First-principles data

[PBEsol ΔSCF on HSE06 geometries] amorphous InGaZnO4 with an amorphous SiO2 overlayer, Zn atom (bonded to 5 O at 1.96 to 2.18 Å; 3.8 Å into the amorphous InGaZnO4 from the interface) in a stack (remark: atoms' shifts narrowly missed their lab check; one small model of the interface): Zn 2p core-level shift with respect to the mean binding energy in the a-InGaZnO4 interior = -0.22 eV, Zn 2p XPS shift (initial-state part, referenced to the average peak position inside the amorphous InGaZnO4 film) = -0.24 eV, Zn 2p final-state shift vs. the mean BE inside the a-InGaZnO4 layer = 0.02 eV
[DFT (r2SCAN)] 4H-carborundum, substitutional Be on the Si site, 4H polytype, -2 charge state at the silicon h site: off-center displacement of Be = 0.00 angstrom
[BEEF-vdW on rescaled rev-vdW-DF2 geometries] N in place of one Cu atom 2.5 Å below the Cu(110) surface, N relaxes off the site (remark: the same calculation in rev-vdW-DF2 missed its lab check on pure metals; metastable, as a structure with a displaced host atom lies lower): ΔE_sub (N from NH3(g) − 3/2 H2(g), Cu to Cu(s)) = 3.53 eV, E_seg (vs. equivalent site 3.7 Å deep, negative when this site is preferred) = -0.07 eV
[DFT (PBEsol)] hydroxylated α-Al2O3(0001) (15.3 bridging OH/nm²), band of the antisymmetric deformation of CH3 bonded to Si (mixed with the antisymmetric deformation of CH3 bonded to N; 4 modes per cell) at the reacting site after the step O-H* + SiMe2(NMe2)2 → O-SiMe2(NMe2)* + HNMe2, cell covering 1.4 square nanometres (remark: not checked against measurements; the product may have lower forms; rough, from few k-points): IR band intensity per simulation cell (sum over both field directions parallel to the surface) = 12 km/mol
[DFT (r2SCAN)] a-In–Ga–Zn–O with cation ratio In:Ga:Zn = 1:1:4, O atom (bonded to 4 Zn; 2.97 Å from the defect) at interstitial H (charge -1; as H on metal; nearest metals Zn at 1.6 Å, Zn at 2.0 Å, Zn at 2.5 Å, Zn at 2.7 Å and Zn at 3.1 Å) (remark: such values missed their lab check; a learned potential made the glass; usually not the lowest form at this charge): oxygen-17 quadrupolar coupling C_Q = -1.66 MHz, η (EFG) = 0.75
[HSE06 on r²SCAN geometries] amorphous InGaZnO4 (cooled at 3 K/ps), O atom (bonded to 1 Ga and 2 Zn; to 1 In, 1 Ga and 2 Zn without the defect; 3.56 Å from the defect) at an O vacancy holding one H (charge -1; as H on metal; the missing O was bonded to 2 In, 1 Ga and 1 Zn; nearest metals Zn at 1.7 Å, Ga at 1.7 Å, In at 2.0 Å, In at 2.3 Å and Zn at 3.2 Å) (remark: such values missed their lab check; a learned potential made the glass; it may ionize in a larger cell; metals trap two of the electrons, and in HSE06 such forms are almost never as stable as charge +1): oxygen-17 quadrupolar coupling C_Q = 4.01 MHz
[hybrid DFT (HSE06)] ferroelectric orthorhombic hafnium(IV) oxide, Ni_{i} diffusion, path: the lowest for long-range travel along one line, charge +2 (remark: the supercell may bias an open shell's anisotropy; not checked against measurements): rate of change of the diffusion barrier with equibiaxial tensile strain in the (001) plane = 16 meV/%, strain derivative of the migration barrier for uniaxial stress along [100] (tensile strain positive) = -1 meV/%
[ωB97M-V//ωB97X-D3(BJ)] gas-phase dissociative ionization e⁻ + TiCpF2 → TiF2 + Cp⁺ + 2 e⁻ (remark: not checked against measurements): reaction threshold energy from thermochemistry at 0 K = 12.43 eV
[r²SCAN+rVV10] amorphous Si3N4 bearing 4.3 NH2 groups and 4.3 NH groups per square nanometer, Cl atom (bonded to Si; Cl-Si 2.04 Å; one of 4 alike) of intact adsorbed Si2Cl6, surface coverage 0.86 nm⁻² (remark: one small patch, and a learned potential made the glass; the surface is metastable, as it has a lower form): height h above the top non-H atom of the adsorbate-free slab = 3.7 angstrom
[DFT (r2SCAN)] w-AlN:La with La at 33.3% of cation sites, film orientation (0001), 0% biaxial strain, single quasi-random Al32La16N48 supercell, mono-domain (remark: not checked against measurements): stiffness matrix element C11 = 200 GPa, stiffness matrix element C12 = 111 GPa, stiffness matrix element C13 = 100 GPa, stiffness matrix element C33 = 234 GPa, stiffness matrix element C44 = 44 GPa
[r²SCAN on r²SCAN+rVV10 geometries] α-cristobalite SiO2(101) with 4.9 single silanols per nm², Zr atom (in C4H13N2Zr; bonded to H and 2 N, and to 2 O of the surface) of the adsorbed product of the step O-Zr(NMe2)3* → O-ZrH(NMe2)2* + MeN=CH2 (earlier: Zr(NMe2)4 binds at O-H and loses NMe2 as HNMe2), coverage 0.61 per nm² (remark: the product may have lower forms): net Bader charge of the zirconium atom in the ground state = 2.35 e, Zr Bader charge (core-hole state, incl. hole charge) = 2.27 e, extra electrons in the adsorbate's Bader volumes with the core hole relative to the ground state (overestimate of charge transfer) = 0.24
[DFT (r2SCAN)] a-In–Ga–Zn–O with cation ratio In:Ga:Zn = 1:4:1, Zn atom (bonded to 4 O; 3.42 Å from the defect) at an O vacancy (charge +2; the missing O was bonded to 1 In and 2 Ga; nearest metals Ga at 2.6 Å, In at 2.7 Å, Ga at 3.1 Å, Ga at 3.3 Å and Zn at 3.4 Å) (remark: not checked against measurements; a learned potential made the glass; includes a lasting rearrangement of the glass; without the cell's charged background, about 0.2 eV higher per unit of positive charge; with the core hole its sign may differ): initial-state ΔBE(Zn 1s) vs. the Zn mean in the defect-free film = 0.35 eV, initial-state Zn 1s core-level binding energy shift relative to the same atom in the defect-free structure = -0.12 eV
[LAK ΔSCF on r²SCAN geometries] amorphous In-Ga mixed oxide with a molar In-to-Ga ratio of 3:1, In atom (neighbours O at 2.12, 2.15, 2.15, 2.27 and 2.38 Å; H at 1.80 Å; nearest metal In at 3.30 Å; 1.8 Å from the defect) at interstitial H (charge -1; as H on metal; nearest metals In at 1.8 Å, In at 1.9 Å, Ga at 2.8 Å, Ga at 3.2 Å and In at 3.5 Å) (remark: not checked against measurements; a learned potential made the glass; usually not the lowest form at this charge; without the cell's charged background, about 0.2 eV higher per unit of positive charge): XPS chemical shift ΔEb of the In 3d level relative to its mean in the defect-free film = -0.24 eV
[scalar-relativistic r²SCAN] free pair of neutral titanium and antimony atoms, lowest-energy state found, classical scattering from the repulsive branch, as a function of c.m. collision energy (remark: not checked against measurements): transport cross-section σtr at E = 100 eV = 4.67 Å², transport cross-section σtr at E = 300 eV = 2.83 Å², transport cross-section σtr at E = 1000 eV = 1.45 Å², transport cross-section σtr at E = 3000 eV = 0.742 Å²
[RPBE//rev-vdW-DF2] splitting of adsorbed H2 into 2 adsorbed hydrogen atoms on the molybdenum (110) surface carrying 2.9 (CH3)3CN species per square nanometer, 1.75 nm² of surface per periodic cell (remark: not checked against measurements; an adsorbed state may be short-lived; it may split as it lands): reaction energy E_rxn, non-interacting separate adsorbates = -1.14 eV
[B3LYP-D4/C-PCM] intermediate in the aqueous cleavage of the Si-O bond of Si(CH3)3-OSiH3 (a cluster model of a low-k organosilicate) by NH2OH (by its O), 3 further explicit waters, etchant at 1 mol/L, associative path; at this point: adduct: Si–O distance to the leaving group = 1.821 angstrom
[DD-PBE0] H_i in a-In-Ga-Zn-O (In:Ga:Zn = 1:3:6), number of atoms: 154, sample index: 3, Fermi level: CBM, reference: ½H2 (remark: a learned potential made the glass; the activation energy is too high, to judge by measurements): E_form,min + E_mig (long-range), charge +1 = 1.05 eV
[PBEsol ΔSCF on r²SCAN+rVV10 geometries] Ru(0001)-(2×2) with 0.25 ML of O in hcp sites, C atom (in C8H13Pt; bonded to H, 2 C and Pt; one of 4 alike) of the adsorbed product of the step Pt(MeCp)Me3 → Pt(MeCp)Me2* + Me*, surface coverage 0.99 nm⁻² (remark: not checked against measurements; the product may have lower forms): core-level C 1s binding-energy shift (relative to C bonded to H, 2 C and Pt in gaseous Pt(MeCp)Me3, 1.43, 1.43 and 2.33 Å from its heavy neighbours, after adding the adsorbate-free surface's work function) = -0.28 eV
[DFT (r2SCAN)] InPd5P [#123], after r2SCAN structural relaxation: vF (Fermi-surface average) = 7.10 ×10⁵ m/s
[harmonic transition-state theory on rev-vdW-DF2] surface reaction NH2* + O* → NH* + OH* on the Al-terminated (001) surface of θ-CuAl2 (remark: this method missed its lab check on barriers; the saddle has no imaginary mode on a rigid slab): log10 of the forward rate constant in s⁻¹ at 200 °C, per site at unit coverages = -0.5, log10 of the forward rate constant in s⁻¹ at 300 °C, per site at unit coverages = 1.9, log10 of the forward rate constant in s⁻¹ at 400 °C, per site at unit coverages = 3.5, lg(k_rev/s⁻¹) at 300 °C, site-normalised, unit coverages = 6.1
[optB88-vdW//r²SCAN+rVV10] amorphous TiO2 (4.1 OH/nm²) after the reaction Ru(dmbd)(CO)3 → Ru(dmbd)(CO)2* + CO, reaction Ru(dmbd)(CO)2* + H2 → RuH(CO)2(dmbd·H)* (and then RuC8H12O2 leaves to the gas), cell footprint 1.46 nm² (remark: not checked against measurements; one patch of a glass that a learned potential made): reaction energy before product desorption, relative to the separated reactants = -0.39 eV, reaction energy to the fully separated products, referenced to the separated reactants = 0.65 eV, desorption energy E_des of the gas-phase product = 1.04 eV
[transition-state theory on HSE06-D3(BJ)//r²SCAN+rVV10] clean Si0.5Ge0.5(001)-(2×1), coherently strained to the Si lattice constant (−2.0%), reaction SiH2Cl2(g) → SiHCl2* + H* (dissociative adsorption) at the two atoms of one dimer (bare Si and bare Si), cell cross-section 2.36 nm² parallel to the surface (remark: r2SCAN+rVV10 missed its lab check on barriers; one random arrangement of the alloy): log10 k_ads→TS (k in s⁻¹) at 800 °C = 10.5, log10 k_ads→TS (k in s⁻¹) at 1000 °C = 10.7
[ωB97M-V//ωB97X-D3(BJ)] gaseous Ir(iPr-amd)(CO), name: carbonyl(N,N'-diisopropylacetamidinato)iridium: cation relaxation energy (E_relaxed − E_neutral geometry) = -0.31 eV, energy of the optimised anion relative to the vertically formed anion = -0.39 eV
[r²SCAN+rVV10] Rh_3 cluster on the bare buckled-dimer Si(100) surface in its p(2×2) cell, putative global minimum, including any reaction with the surface (remark: an atom lies within the surface; it reacts with the surface, and a lower structure may well be missing): closest Rh···Rh contact within the cluster = 2.76 angstrom, shortest interatomic distance to Si in the surface = 2.28 angstrom, total Hirshfeld spin moment of the cluster = 0.1 μB, binding energy of the cluster to the surface, relative to the free cluster in the same frozen geometry (positive if bound) = 15.13 eV
[RPBE] a 4-atom Ir cluster on bare IrO2(110), unreacted with the surface (remark: the same calculation in r2SCAN+rVV10 missed its lab check; may include a change of the surface itself; the thin slab distorts): energy of the heaped or upright form less the flat-lying form = 0.25 eV
[scalar-relativistic Hartree-Fock] free pair of neutral oxygen and iodine atoms, lowest potential curve found, separated-atom asymptote set to zero (remark: not checked against measurements): interaction potential at an internuclear distance of 0.2 Å = 7814.8 eV, interaction potential at an internuclear distance of 0.25 Å = 4819.6 eV, interaction potential at an internuclear distance of 0.3 Å = 3178.9 eV, interaction potential at an internuclear distance of 0.35 Å = 2218.6 eV, interaction potential at an internuclear distance of 0.4 Å = 1601.5 eV, interaction potential at an internuclear distance of 0.45 Å = 1170.2 eV
[RPBE//rev-vdW-DF2] reaction Ni(CH2CHCH2)(Cp)* → Ni(cyclo[CCHCHCHCH])(CH2CHCH2)* + H* on Al/Ni-terminated NiAl(110) precovered with 3.2 I per nm², 0.94 nm² of surface per periodic cell (remark: the reactant is unbound in this method, so this means little): forward barrier Ea,fwd, referenced to the adsorbed reactant = 1.42 eV
[r²SCAN+rVV10] rutile TiO2 with 2 Al for Ti and 1 O vacancy in 8 formula units, lowest arrangement found, (101) film at -2% biaxial strain, space group P1 (remark: not checked against measurements): strain energy with respect to the stress-free structure = 26.9 meV per formula unit, mean in-plane stress (positive for tension) = -7.4 GPa
[HISS] N on O's site in amorphous In-Ga-Zn oxide (In:Ga:Zn = 1:1:2), at an O site originally bonded to Ga at 1.90 Å, Zn at 2.08 Å, In at 2.09 Å, Zn at 2.25 Å (remark: a learned potential made the glass; not checked against measurements, and a related check on crystals missed; one site in one model): ΔE_rxn of O vacancy filling (½N2 reference, charge 0 → -1, EF = EC, negative when favored) = -0.58 eV, ΔE_rxn of O vacancy filling (½N2 reference, charge +2 → -1, EF = EC, negative when favored) = -1.40 eV
[rev-vdW-DF2] bare monoclinic WO3(001) substrate, ordered monolayer of the carboxylic acid C9H18O2 (R-COOH → RCOO* + H*, R = octyl, H* on a surface anion) (remark: not checked against measurements; a small difference, which magnifies errors; at one density or more, protons moved, so the layer isn't quite the equation's product): energy change per molecule added on taking the packing density from 1.84 to 3.69 per nm² (negative if energy is released) = -2.0 eV
[ωB97M-V//r²SCAN+rVV10] ZnMe2 adsorbed on bare β-Ga2O3(010), molecular adsorption, coverage 0.73 nm⁻² (remark: not checked against measurements; the surface is metastable, as it has a lower form; at best metastable, as a reacted form is lower in r2SCAN+rVV10): adsorption energy E_ads (negative = exothermic) = -2.12 eV
[transition-state theory on optB88-vdW//r²SCAN+rVV10] Cu2O(100) with bridging OH at an areal density of 5.6/nm², standing in for copper's native oxide, reaction O-[C4H12NSi]* + Hf(NMe2)4 → O-Hf(NMe2)3* + [C4H12NSi]NMe2 (Hf(NMe2)4 = tetrakis(dimethylamido)hafnium) at a full inhibitor layer of bis(dimethylamino)dimethylsilane (bound by SiMe2(NMe2)2 + H* → SiC4H12N* + C2H7N; 1.4 per nm²), less one molecule per cell,, 1.43 nm² periodic slab, gas held at 10 Pa (remark: not checked against measurements; with estimated vibrations): log10(net TOF / s⁻¹) at 150 °C, without competing reactions = -10.7, log10(net TOF / s⁻¹) at 250 °C, without competing reactions = -9.6, log10(net TOF / s⁻¹) at 350 °C, without competing reactions = -8.9